First-principles data

| Formula | Case | Method | Remark | Mean ΔE_rxn from zero up to this coverage [eV] |
|---|---|---|---|---|
| tetragonal SrTiO₃(001) in a reconstructed, hydroxylated SrO-terminated form with OH shared between two Sr and lattice OH, after Br substitution of 3.3 OH nm⁻² | reaction OH(surface) + 1/2 Br2(g) → Br(surface) + 1/2 O2(g) + 1/2 H2(g), 1.21 nm² cell | HSE06//r2SCAN+rVV10 | not checked against measurements | 1.00 |